Calculated properties

Calculations on ordered PbS0.25Te0.75 in R-3m, No. 166 with GW (G0W0@r2SCAN) yield a computed smallest direct gap of 0.779 eV.